{"compound": "AsFZn2", "space_group": "R3m", "system": "P = 5 GPa", "method": "DFT (PBEsol)", "atomic volume [Å³/atom]": 14.9}
{"compound": "Cd2SeTe", "space_group": "P2", "method": "DFT (PBEsol)", "atomic volume [Å³/atom]": 27.4}